First-principles data

At the r²SCAN level, cubic Laves phase Ir<sub>2</sub>Lu shows an E<sub>form</sub> of -0.9 eV atom⁻¹.
At the r²SCAN level, In5Al2As4P3 (R3m) (+2.25% shear strain between [1-100] and [0001]) (remark: without LO-TO splitting) shows a top zone-centre optical mode of 435 1/cm.
According to r2SCAN+rVV10, Hf<sub>2</sub>Sn (I4/mmm, no. 139) has an atomic volume of 21 Å³ per atom.
According to HSE06, AuHf<sub>4</sub>N<sub>2</sub>S (P-6m2, no. 187) has an E<sub>form</sub> of -1.4 eV atom⁻¹.
According to PBEsol, GeNiTi (Pnma, no. 62) (-0.75% isotropic strain within the (001) plane) has an atomic volume of 13 Å³ per atom.
According to r²SCAN, Pb<sub>6</sub>SSe<sub>3</sub>Te<sub>2</sub> (C2/m, no. 12) (remark: doubtful) has a m<sub>h</sub>* (harmonic average over directions) of 0.146 m_e.
At the HSE06 level, AsIn<sub>6</sub>P<sub>2</sub>Sb<sub>3</sub> (C2/m, no. 12) shows an atomic volume of 25 Å³ per atom.
According to HSE06+D3(BJ), O<sub>4</sub>S<sub>2</sub>Ti<sub>3</sub> (C2/m, no. 12) has an E<sub>form</sub> of -2.5 eV atom⁻¹.
According to WC, AlB<sub>2</sub>N<sub>2</sub>P (I-4m2, no. 119) has a m<sub>h</sub>* (harmonic average over directions) of 0.392 m_e.
According to r2SCAN+D3(BJ)-ATM, AgBiCl<sub>6</sub>Fr<sub>2</sub> (Fm-3m, no. 225) has an orientationally averaged electronic relative permittivity ε<sub>r</sub>,∞ of 3.901, a n<sub>∞</sub> (orientational average) of 1.975 and a n<sub>e</sub> − n<sub>o</sub> of 0.000.
According to HSE06, L21 Co<sub>2</sub>FeGe ([110] axis strained uniaxially by -1.2%) has an average DOS within approximately ±0.2 eV of the Fermi level of 0.116 states/eV per atom, a spin polarization around the Fermi energy of 99.94 %, a largest on-site spin moment of 3.308 Bohr magnetons, a strain energy per atom of 1.454 meV atom⁻¹ and a uniaxial tensile stress (negative in compression) of -3.410 GPa.
At the LDA level, Al<sub>2</sub>Se<sub>4</sub>Te (I4/m, no. 87) (-1% isotropic strain within the (001) plane) shows a strain energy per atom of 1.076 meV atom⁻¹ and a ⟨σ<sub>∥</sub>⟩ (tension positive) of -0.621 GPa.
According to PBEsol, RbAuF6 (R-3m) has a θ<sub>D</sub> from the mean sound velocity of 141.0 K.
At the LDA level, YSbV2O8 (P2) shows a calculated band gap E<sub>g</sub> of 2.3 eV.
According to LDA, Ge<sub>2</sub>Ni<sub>6</sub>Si (P-62m, no. 189) (+1% isotropic strain within the (0001) plane) has an average DOS within approximately ±0.2 eV of the Fermi level of 0.351 states/eV per atom.
At the vdW-DF3-opt1 level, RuZn<sub>2</sub> (P4/mmm, no. 123) shows a softest optical mode frequency at q = 0 (negative if unstable) of 71.34 1/cm.